Compound  Case  Theory  Remark  Harmonic vibrational frequency [cm⁻¹]
SiO2(101) (α-cristobalite, 4.9 single silanols/nm²)  band of the Si-O stretch of O bonded to Ru and Si (mixed with the bend of OH bonded to Ru and Si; one mode per cell) at the reacting site after the step O-Ru(EtCp)* + N2H4 → O-Ru(NHNH2)* + EtCpH (earlier: Ru(EtCp)(dmpd) binds at O-H and loses dmpd as Hdmpd; dmpd = 2,4-dimethylpentadienyl), computational cell 1.6 nm² in area  GGA-PBEsol  such values missed their lab check in r2SCAN+rVV10; the product may have lower forms  993